At the PET-MAD, on structures that it relaxed and DFT didn't level, the (0001) surface of LiCaNi2Ge2 (lithium calcium nickel germanide) in P-3m1 (remark: on the Ca side of (0001)) shows a dissociative adsorption barrier of gas-phase H$_{2}$ (MLIP, on MLIP-relaxed structures) of 0.00 eV.
At the PET-MAD, on structures that it relaxed and DFT didn't level, the (102) surface of LaNiAsO in P4/nmm (remark: on (102), next to Ni) shows a dissociative adsorption barrier of gas-phase H$_{2}$ (MLIP, on MLIP-relaxed structures) of 0.49 eV, an activation energy for H$_{2}$* dissociation (ML potential energies and geometries) of 0.59 eV, an energy of the H$_{2}$ dissociation transition state, optimised and evaluated with a machine-learned interatomic potential of 0.49 eV and a dissociative adsorption energy of H$_{2}$ with fragments on neighboring sites, relaxed and evaluated with a machine-learned potential of 0.47 eV.
According to PET-MAD, on structures that it relaxed and DFT didn't, the (001) surface of ScZr$_{4}$N$_{5}$ in I4/m (remark: on (001), next to N and Zr) has a dissociative adsorption barrier of gas-phase H$_{2}$ (MLIP, on MLIP-relaxed structures) of 0.71 eV, an energy of the H$_{2}$ dissociation transition state, optimised and evaluated with a machine-learned interatomic potential of 0.71 eV and a dissociative adsorption energy of H$_{2}$ with fragments on neighboring sites, relaxed and evaluated with a machine-learned potential of 0.58 eV.
At the PET-MAD, on structures that it relaxed and DFT didn't level, the (111) surface of BaPdGe in P2$_{1}$3 (remark: on the first side of (111)) shows a dissociative adsorption barrier of gas-phase H$_{2}$ (MLIP, on MLIP-relaxed structures) of 0.00 eV.
According to PET-MAD, on structures that it relaxed and DFT didn't, the (110) surface of SrPdIn2 in Cmcm (remark: on (110), next to Pd) has a dissociative adsorption barrier of gas-phase H$_{2}$ (MLIP, on MLIP-relaxed structures) of 0.25 eV, an activation energy for H$_{2}$* dissociation (ML potential energies and geometries) of 0.40 eV and an energy of the H$_{2}$ dissociation transition state, optimised and evaluated with a machine-learned interatomic potential of 0.25 eV.
According to PET-MAD, on structures that it relaxed and DFT didn't, the (210) surface of FeB-type zirconium monogermanide (remark: on (210), next to Zr) has a dissociative adsorption barrier of gas-phase H$_{2}$ (MLIP, on MLIP-relaxed structures) of 0.25 eV, an activation energy for H$_{2}$* dissociation (ML potential energies and geometries) of 0.68 eV, an energy of the H$_{2}$ dissociation transition state, optimised and evaluated with a machine-learned interatomic potential of 0.25 eV and a dissociative adsorption energy of H$_{2}$ with fragments on neighboring sites, relaxed and evaluated with a machine-learned potential of -0.01 eV.
At the PET-MAD, on structures that it relaxed and DFT didn't level, the (001) surface of stannite-type Cu$_{2}$HgSnSe$_{4}$ (remark: on (001), next to Cu and Se) shows a dissociative adsorption barrier of gas-phase H$_{2}$ (MLIP, on MLIP-relaxed structures) of 1.54 eV, an energy of the H$_{2}$ dissociation transition state, optimised and evaluated with a machine-learned interatomic potential of 1.54 eV and a dissociative adsorption energy of H$_{2}$ with fragments on neighboring sites, relaxed and evaluated with a machine-learned potential of 1.44 eV.
At the PET-MAD, on structures that it relaxed and DFT didn't level, the (010) surface of SrP$_{2}$ in P2$_{1}$/c (remark: on (010), next to P and Sr) shows a dissociative adsorption barrier of gas-phase H$_{2}$ (MLIP, on MLIP-relaxed structures) of 0.50 eV, an activation energy for H$_{2}$* dissociation (ML potential energies and geometries) of 0.59 eV, an energy of the H$_{2}$ dissociation transition state, optimised and evaluated with a machine-learned interatomic potential of 0.50 eV and a dissociative adsorption energy of H$_{2}$ with fragments on neighboring sites, relaxed and evaluated with a machine-learned potential of 0.38 eV.